When zincblende GaN is calculated with PET-OMAD-S (machine-learned potential), the energy relative to the wurtzite structure is 4.75 meV/atom.

When B1 InN is calculated with r2SCAN meta-GGA, the energy relative to the wurtzite structure is 168.9 meV/atom.

We ran DFT (PBE) on ZnO (space group P4<sub>2</sub>/mnm) and found that its energy relative to the wurtzite structure is 23.08 meV/atom.

When SiC (space group P6<sub>3</sub>/mmc) is calculated with GFN1-xTB (tight binding), the energy relative to the wurtzite structure is 827.2 meV/atom.

When h-BN (space group P6<sub>3</sub>/mmc) (P63/mmc symmetry prior to optimization) is calculated with DFT-LDA (remark: doubtful: it includes the strain energy of another functional's geometry), the energy relative to the wurtzite structure is 48.01 meV/atom.

We ran WC on AlN (space group P-6m2) and found that its energy relative to the wurtzite structure is 765.1 meV/atom.

When wurtzite InSb (Cmc21 symmetry before relaxation) is calculated with r2SCAN+SOC, the energy relative to the wurtzite structure is 0.00 meV/atom.

We ran GFN1-xTB (tight binding) on BP (space group P-6m2) (P-6m2 symmetry prior to optimization) and found that its energy relative to the wurtzite structure is 498.5 meV/atom.

When NaCl-type CdS is calculated with DFT (PBE), the energy relative to the wurtzite structure is 136.7 meV/atom.

We ran SevenNet-l3i5 (machine-learned potential) on ZnTe (space group R3m) and found that its energy relative to the wurtzite structure is -10.61 meV/atom.

When rock-salt AlP (space group Fm-3m) is calculated with PET-OMAD-S (machine-learned potential), the energy relative to the wurtzite structure is 198.0 meV/atom.

We ran PET-MAD-S 1.6 (machine-learned potential) on hexagonal CdSe (Cmc21 symmetry before relaxation) and found that its energy relative to the wurtzite structure is -0.74 meV/atom.

When CdTe is calculated with DFT-LDA (remark: doubtful: it includes the strain energy of another functional's geometry), the energy relative to the wurtzite structure is -3.91 meV/atom.

When WC-type NbN is calculated with DFT (PBE) (remark: doubtful: it includes the strain energy of another functional's geometry), the energy relative to the wurtzite structure is -381.3 meV/atom.

When delta-WN (space group P-6m2) is calculated with MACE-MPA-0 (machine-learned potential), the energy relative to the wurtzite structure is -94.68 meV/atom.

We ran DFT (PBEsol) on rock-salt InAs (space group Fm-3m) (remark: doubtful: it includes the strain energy of another functional's geometry) and found that its energy relative to the wurtzite structure is 120.7 meV/atom.